First-principles data

DFT (PBEsol) predicts that interstitial O in a stack of monoclinic HfO2(010) between Mo(110) electrodes with 5.6 more O per nm² (1.3 Å from the electrode's outer plane at interface 1, 9.4×10¹³ per cm²) (remark: one site in one model) has a number of Bader electrons that the electrode gains from the defect of -0.89 and a Bader charge of the O atom of -1.16 e.
HSE06 hybrid DFT predicts that oxygen vacancy defect in a monoclinic-phase HfO2(010) capacitor with top and bottom TiN(001) electrodes and 3.7 more oxygen atoms per nm² (monoclinic HfO2 region, 9.2 Å away from the last atomic plane of the electrode at interface 2, bonded to 3×Hf, 9.4×10¹³ cm⁻²) (remark: one site in one model; another charge is nearly as low) has a number of Bader electrons that the electrode gains from the defect of 1.18 and a shortest distance across the vacancy, Hf-Hf of 3.67 Å.
r2SCAN meta-GGA predicts that interstitial O in a stack with an a-Al2O3 dielectric, TiN(001) top and bottom electrodes and 5.2 extra O per nm² (separation of 1.7 Å from the electrode's top atomic plane facing interface 1, areal concentration 8.6×10¹³ cm⁻²) (remark: one site in one model; the defect moves or rebonds away from this site; includes another atom's leaving its site) has a number of Bader electrons that the electrode gains from the defect of -1.52, a length of the O atom's shortest bond, to Al of 1.7 Å and a Bader charge of the O atom of -1.30 e.
LAK predicts that F_O in the Ti3AlC(001)/m-HfO2(001)/Ti3AlC(001) stack (monoclinic HfO2 region, 8.6 Å away from the last atomic plane of the electrode at interface 1, bonded to 3×Hf, 7.5×10¹³ cm⁻²) (remark: one site in one model; unstable Bader basins) has a number of Bader electrons that the electrode gains from the defect of 0.13 and a Bader charge of the F atom of -0.82 e.